Calculations on thermally driven molybdenum ALD on (110)-oriented Mo with (η5-C5H5)Mo(CO)3H, O₂ and NH₃ dosed in that order (doses: 10 Pa for 2 s then 100 Pa for 10 s then 100 Pa for 10 s, with 5 s purges) with a mean-field microkinetic model on optB88-vdW//rev-vdW-DF2 (worse than guessing on published processes) (remark: this model missed its lab check; the model has no sink for the precursor's carbon, so any that stays limits growth; saturation is unsure, as dense layers rebuild the surface; self-limited growth, with solid MoO2 favoured) yield a net Mo growth per cycle (300 °C) of 5.6 atoms/nm².